Calculated properties

BaCaNiSbO6 [F-43m]
functional: r²SCAN
atomic volume: 12.2 Å³ per atom

HfZrAu8 [P4/m]
functional: r²SCAN
atomic volume: 17.9 Å³ per atom

RbK2OCl [P4/mbm]
functional: r²SCAN
stiffness matrix element C13: 12.12 GPa
stiffness matrix element C33: 50.84 GPa
stiffness matrix element C44: 10.14 GPa
isotropic Poisson ratio (VRH): 0.269
longitudinal wave velocity of the polycrystalline aggregate: 3.788 km/s
vt (polycrystal): 2.130 km/s

LaTaO4 (lanthanum orthotantalate) [I4_1/a], at p = 1.5 GPa
functional: r²SCAN
unit cell dimension a: 5.391 Å
lattice parameter c: 11.54 Å
crystal density: 7.604 g cm⁻³
mean distance to the closest neighbouring atom: 1.973 Å
average distance from the Ta site to its 4 nearest neighbors: 1.868 Å

MgV2Te4 [C2/m]
functional: SevenNet-l3i5 (machine-learned potential)
modulus of rigidity (Hill average): 19.04 GPa
E_VRH: 49.11 GPa
isotropic Poisson ratio (VRH): 0.289
longitudinal wave velocity of the polycrystalline aggregate: 3.304 km/s
vt (polycrystal): 1.799 km/s
Debye temperature from elastic constants: 202.5 K

Mg3Ti3In2 [Amm2]
functional: LDA
remark: doubtful: it includes the strain energy of another functional's geometry
formation energy per atom: -0.05 eV atom⁻¹

ZrGeSb [P4/nmm], +2% strain along the [001] axis, no transverse cell relaxation
functional: HSE
electronic DOS in a window of about ±0.2 eV centered on the Fermi energy: 0.290 states/eV per atom
strain energy: 5.475 meV per atom
axial stress under uniaxial loading (tensile positive): 4.233 GPa

Li2SrTe2 [P-3m1]
functional: GGA-PBEsol
softest optical mode frequency at q = 0 (negative if unstable): 71.61 1/cm
κl,avg (300 K): 6.258 W/m-K
lattice thermal conductivity perpendicular to the c axis at 300 K: 6.524 W/m-K
κL along the c axis at 300 K: 5.728 W/m-K
directionally averaged lattice thermal conductivity at 300 K without isotope scattering: 6.570 W/m-K
relative permittivity εr (electronic contribution, averaged over directions): 5.670